First-principles data

Ti-Mn-Ir compound Ti2MnIr in Fm-3m, No. 225; DFT (r2SCAN); cell volume per atom: 13.9 A^3/atom
Ag(BF4)3 in R3c; DFT (r2SCAN); cell volume per atom: 13.2 A^3/atom
Fr2MnBr6 (francium manganese bromide) in Fm-3m, No. 225; r2SCAN+U+rVV10; cell volume per atom: 34.1 A^3/atom
YCu2Sn2 in P21/m; DFT (r2SCAN); cell volume per atom: 20.2 A^3/atom
Fe5Rh6Ge in P2/m; DFT (r2SCAN); cell volume per atom: 13.4 A^3/atom
Rb2AgLuI6 (rubidium silver lutetium iodide) in Fm-3m, No. 225; r2SCAN+rVV10; cell volume per atom: 41.4 A^3/atom
Hf-Ti-Bi compound HfTi3Bi2 in C2/m, No. 12; DFT (r2SCAN); cell volume per atom: 23.3 A^3/atom
TiNiIrGa in I-4m2; DFT (r2SCAN); cell volume per atom: 13.4 A^3/atom